{"formula": "(010) orthorhombic Nb₂O₅ surface", "sg": "#59", "case": "19.3 Å thick film", "xc": "r2SCAN+D3(BJ)", "ionization energy [eV]": 6.08, "expt.": "Nb2O5 (phase not stated): ionisation energy 7.79 eV"}
{"formula": "HfZrGe2O8", "sg": "I-4", "case": "neutral Hf-on-Ge antisite (site 2 of 2), 24-atom cell, from the pure elements", "xc": "GGA-PBE", "remark": "doubtful", "ΔE_f [eV]": -4.85}
{"formula": "(101̄1) trigonal CaCd₂Sb₂ surface", "sg": "#164", "case": "7.1 Å thick film", "xc": "GGA-PBEsol", "ionization energy [eV]": 4.57}
{"formula": "orthorhombic HfGe₂SiO₈", "sg": "#65", "xc": "MACE-MPA-0 (machine-learned potential)", "K_0 [GPa]": 223}